| formula | case | method | remark | result |
|---|---|---|---|---|
| Hf adatom on free-standing single-layer 1H-MoS2 with a 21.8° tilt boundary of 5- and 7-fold rings containing Mo-Mo bonds | transition-state structure for through-plane migration across the sheet | r2SCAN+rVV10 | - | out-of-plane distance from the centre plane of the sheet 0.44 angstrom; QB(Hf) 1.71 e; Hirshfeld magnetic moment of Hf 0.12 μB; spin moment of the whole cell (N↑ − N↓) 2 μB; d_min(Hf–S) 2.45 angstrom; d_min(Hf–Mo) 2.62 angstrom |
| single Bi atom on freestanding pristine monolayer 1H-NbS2 | at its adsorption site | rev-vdW-DF2 | the same calculation in r2SCAN+rVV10 missed its lab check | out-of-plane distance from the centre plane of the sheet 3.11 angstrom |
| one Mo atom on free-standing graphene with a six-atom hole (one ring) whose 6 rim atoms each carry one F | where it lands | r2SCAN+rVV10 | this method missed its lab check | out-of-plane distance from the centre plane of the sheet 2.00 angstrom |
| single V atom on freestanding pristine monolayer 1H-WS2 | transition-state structure for through-plane migration across the sheet | r2SCAN+rVV10 | - | out-of-plane distance from the centre plane of the sheet 0.57 angstrom; QB(V) 1.14 e; Hirshfeld magnetic moment of V 0.36 μB; spin moment of the whole cell (N↑ − N↓) 1 μB; d_min(V–S) 2.21 angstrom; d_min(V–W) 2.29 angstrom |
| single Au atom on free-standing ML 1T-ZrS2 with a top-bottom S vacancy pair at the shortest possible separation | transition-state structure for through-plane migration across the sheet | r2SCAN+rVV10 | - | out-of-plane distance from the centre plane of the sheet 0.05 angstrom; QB(Au) -0.69 e; Hirshfeld magnetic moment of Au 0.01 μB; spin moment of the whole cell (N↑ − N↓) 1 μB; d_min(Au–Zr) 2.59 angstrom; sheet distortion energy (E_dist) 0.56 eV |
| one Zn adatom on free-standing monolayer 1H-MoS2 with one Mo replaced by Re | at its adsorption site | r2SCAN+rVV10 | this method missed its lab check | out-of-plane distance from the centre plane of the sheet 4.27 angstrom |
| single Ti atom on freestanding pristine hexagonal bilayer SiO2 | at its adsorption site | r2SCAN+rVV10 | this method missed its lab check | out-of-plane distance from the centre plane of the sheet 4.61 angstrom |
| one Ti atom on free-standing pristine monolayer 1H-WSe2 | at the transition state for passing through | r2SCAN+rVV10 | the highest hop lies on one face, not in the crossing | out-of-plane distance from the centre plane of the sheet 2.36 angstrom; QB(Ti) 1.27 e; Hirshfeld magnetic moment of Ti 1.17 μB; spin moment of the whole cell (N↑ − N↓) 2 μB; d_min(Ti–Se) 2.26 angstrom; d_min(Ti–W) 2.62 angstrom |